DFT results

formula  symmetry  case  method  result
galena (lead(II) sulfide)  Fm-3m  (100) surface plane, PbS termination above PbS  r²SCAN+rVV10  perpendicular relaxation of the outermost lead atoms away from the slab's central plane -0.05 angstrom; perpendicular relaxation of the outermost sulfur atoms away from the slab's central plane -0.09 angstrom
SnAuF6  P-1  (010) surface plane, F termination above F and F  r²SCAN+rVV10  perpendicular relaxation of the outermost fluorine atoms away from the slab's central plane -0.02 angstrom
3R-calcium digermanide  R-3m  (0001) surface plane, a half layer of Ca termination above Ge  DFT (r2SCAN)  perpendicular relaxation of the outermost calcium atoms away from the slab's central plane -0.24 angstrom
HfZnN2  I41/amd  (101) surface plane, ZnN termination above HfN  DFT (r2SCAN)  perpendicular relaxation of the outermost nitrogen atoms away from the slab's central plane -0.04 angstrom; perpendicular relaxation of the outermost zinc atoms away from the slab's central plane -0.27 angstrom
AgTaO7Se2  Cmcm  (100) surface plane, Se termination above O  r²SCAN+rVV10  perpendicular relaxation of the outermost selenium atoms away from the slab's central plane -0.06 angstrom
UNa2TeO7  Ama2  (010) surface plane, a half layer of Na2Te2 termination above O and 2 O  DFT (r2SCAN)  perpendicular relaxation of the outermost sodium atoms away from the slab's central plane -0.79 angstrom; perpendicular relaxation of the outermost tellurium atoms away from the slab's central plane -0.11 angstrom
SnCoDy  Pnma  (100) surface plane, Dy termination above Co  DFT (r2SCAN)  perpendicular relaxation of the outermost dysprosium atoms away from the slab's central plane -0.27 angstrom
T′-lanthanum cuprate  I4/mmm  (001) surface plane, a half layer of CuO2 termination above La  DFT (r2SCAN)  perpendicular relaxation of the outermost copper atoms away from the slab's central plane -0.04 angstrom; perpendicular relaxation of the outermost oxygen atoms away from the slab's central plane -0.35 angstrom
Hf5Si3N  P63/mcm  (0001) surface plane, a half layer of Hf2N termination above Hf3Si3  DFT (r2SCAN)  perpendicular relaxation of the outermost hafnium atoms away from the slab's central plane 0.00 angstrom; perpendicular relaxation of the outermost nitrogen atoms away from the slab's central plane -0.37 angstrom
ThPSe  P4/nmm  (001) surface plane, Se termination above Th  DFT (r2SCAN)  perpendicular relaxation of the outermost selenium atoms away from the slab's central plane 0.06 angstrom
delta-Al3Pd2  -  (01-11) surface plane, Al termination above Pd  DFT (r2SCAN)  perpendicular relaxation of the outermost aluminum atoms away from the slab's central plane -0.39 angstrom
L10 ZnPd  P4/mmm  (001) surface plane, a half layer of Zn termination above Pd  DFT (r2SCAN)  perpendicular relaxation of the outermost zinc atoms away from the slab's central plane -0.28 angstrom
GaLiSiO4  Pna21  (210) surface plane, O termination above GaO  DFT (r2SCAN)  perpendicular relaxation of the outermost oxygen atoms away from the slab's central plane -0.20 angstrom
V2Zn2BaO8  P-3  (10-11) surface plane, O termination above Zn  DFT (r2SCAN)  perpendicular relaxation of the outermost oxygen atoms away from the slab's central plane -0.19 angstrom
cesium tungstate (Cs2WO4)  Pnma  (100) surface plane, Cs termination above 3 O, W and CsO  DFT (r2SCAN)  perpendicular relaxation of the outermost cesium atoms away from the slab's central plane 0.16 angstrom
monoclinic gadolinium niobate  -  (010) surface plane, 2 O termination above Gd  DFT (r2SCAN)  perpendicular relaxation of the outermost oxygen atoms away from the slab's central plane -0.04 angstrom